Simulation summary

Cs2Mg3Te4 [Ibam]; r²SCAN+rVV10; theoretical band gap 3.00 eV
RuAgP [No. 129]; hybrid DFT (HSE06); theoretical band gap 0.00 eV
ZnNpF6 [No. 225]; hybrid DFT (HSE06); theoretical band gap 4.22 eV
Hf6SnSb2 [No. 189]; DFT (r2SCAN); theoretical band gap 0.00 eV